{"formula": "diamond cubic Si", "case": "N interstitial next to a Ge substitutional, charge +1, atom: Si with 1 N at 1.78 Å, 2 Si at 2.33 Å and 1 Ge at 2.53 Å, 1.8 Å from the defect", "xc": "PBEsol ΔSCF on r2SCAN geometries", "remark": "such values missed their lab check; one k-point can split like atoms by about 0.3 eV; the frozen core may make Si's shifts 10 to 20% too large", "binding-energy shift of the Si 2p photoemission peak from its position in the defect-free material [eV]": 1.06}
{"formula": "nitrided SiO₂/Si(001)", "case": "Si atom (bonded to 4 Si at 2.32 to 2.35 Å; 1.9 Å into the Si from the interface) in a stack", "xc": "r2SCAN ΔSCF on HSE06 geometries", "remark": "atoms' shifts narrowly missed their lab check; one small model of the interface; the frozen core made Si's shifts 12% too large in test molecules", "Si 2p binding energy shift relative to the average inside the Si layer [eV]": -0.14}